Formula, Space group, Method, Formation energy [eV/atom]
monoclinic C2H9AgN2O2, P2_1/c, r2SCAN+rVV10, -0.50
Ni5Rh4Cu, C2/m, DFT (r2SCAN), 0.05
monoclinic Ca2PtZn2, C2/m, DFT (r2SCAN), -0.61
orthorhombic Mg6In5Sn, Immm, DFT (r2SCAN), -0.13
TiMnFe4, F-43m, DFT (r2SCAN), -0.12
tetragonal Ti5Zn4Al, P4/mmm, DFT (r2SCAN), -0.30
tetragonal ScTi4In5, P4/mmm, DFT (r2SCAN), -0.31
Pd15P2, R-3, DFT (r2SCAN), -0.27
tetragonal Sr8GaRh3O16, I-42m, DFT (r2SCAN), -2.31
tetragonal Pd9Cu2Ag, P4/mmm, DFT (r2SCAN), -0.05
rhombohedral TlSnBr3, R3c, r2SCAN+rVV10, -0.85
monoclinic Sr2Ag2Au, C2/m, DFT (r2SCAN), -0.46
orthorhombic C8H8Cl4N4Pt, Cmce, r2SCAN+rVV10, -0.16
monoclinic La2AuS4, P2_1/c, DFT (r2SCAN), -1.80
LiMgPdF6, P42nm, DFT (r2SCAN), -2.63
monoclinic CaGa2MoO6, C2/c, r2SCAN+U, -2.35